crystal  system  functional  remark  solute segregation energy to the lowest-energy site from a substitutional site in bulk Ru (negative if bound) [eV]
Ge solute at the (21-31) twin boundary in hexagonal close-packed Ru  Γ = 1/0.93 atoms/nm²  RPBE  the same calculation in r2SCAN missed its lab check  -0.98